## isolated Ru adatom on Ru-doped W(110) (25% substitution in the first layer)
r2SCAN+rVV10 results
remark: this method missed its lab check on metal adatoms; the added element's arrangement is assumed
adsorption energy referenced to the isolated gas-phase atom (negative if bound): -6.553 eV

## single Cu atom adsorbed on Cu(100)
RPBE results
remark: the same calculation in r2SCAN+rVV10 missed its lab check on metal adatoms
adsorption energy referenced to the isolated gas-phase atom (negative if bound): -2.490 eV

## single Mo adatom on the Ru_0.75Ta_0.25 top layer of Ru(0001)
PBEsol results
remark: the same calculation in r2SCAN+rVV10 missed its lab check on metal adatoms; the added element's arrangement is assumed
adsorption energy referenced to the isolated gas-phase atom (negative if bound): -6.558 eV

## single Cu adatom on 1 ML pseudomorphic Ru/Mo(110)
RPBE results
remark: the same calculation in r2SCAN+rVV10 missed its lab check on metal adatoms; the added element's arrangement is assumed
adsorption energy referenced to the isolated gas-phase atom (negative if bound): -2.723 eV

## a single Si adatom on Ta(110)
PBEsol results
remark: not checked against measurements
adsorption energy referenced to the isolated gas-phase atom (negative if bound): -5.771 eV

## single Y adatom supported on a MoS2 monolayer sheet
HSE06+D3(BJ)//r2SCAN+rVV10 results
remark: the same calculation in r2SCAN+rVV10 missed its lab check on metal adatoms; the program warned about an electronic state
adsorption energy referenced to the isolated gas-phase atom (negative if bound): -2.724 eV

## single Mo adatom on the Co_0.75In_0.25 top layer of Co(0001)
r2SCAN+rVV10 results
remark: this method missed its lab check on metal adatoms; the adatom is metastable, as it's lower once it enters or rearranges the surface; the added element's arrangement is assumed
adsorption energy referenced to the isolated gas-phase atom (negative if bound): -3.441 eV